We ran RPBE-D3//r²SCAN+rVV10 on NiCp2 adsorbed on Si(100)-(2×1), with one OH and one H on each dimer, and every OH on the same side of the row (coverage 0.85 per nm², reacted: 2 of its C on 1 Si, inserted into a surface bond, and in the adsorbate 2 Ni-C bonds opened, and in the surface 1 Si-Si bond opened) (remark: not checked against measurements; other products may be lower) and found that its reactive chemisorption energy, gas-phase reference (negative = exothermic) is -0.94 eV.